Calculated properties

According to B2GP-PLYP-D3(BJ)//ωB97X-D3(BJ), the gas-phase dissociative electron attachment e⁻ + Y(NMe2)2(OH) → Y(NMe2)2 + OH⁻ (remark: not checked against measurements) has a minimum energy thermochemically required for the reaction at 0 K of 3.62 eV.

According to HSE06 ΔSCF on r2SCAN+rVV10 geometries, an O atom (in C12H21O5Ti; bonded to 2 O) of the adsorbed product of the step O-Ti(C5Me5)(OMe)2* + O3 → O-Ti(OMe)2(C5Me5O3)* (earlier: Ti(C5Me5)(OMe)3 binds at O-H and loses OMe as MeOH) on SiO2(101) (α-cristobalite, single SiOH: 4.9 nm⁻²) (surface coverage 0.61 nm⁻²) (remark: not checked against measurements; the product may have lower forms; less sure, as electrons probably drifted into a level that the hole pulls down) has a core-level O 1s binding-energy shift relative to O bonded to 2 O in gaseous O3 of -7.19 eV.